## tetragonal Mg₂CdHgSe₄ (I4̄, tetragonal)
DFT-HSE06 results
calculated E_gap: 2.0 eV

## orthorhombic Ba₃Mg₄O₇ (Immm, orthorhombic)
DFT-PBEsol results
calculated E_gap: 0.0 eV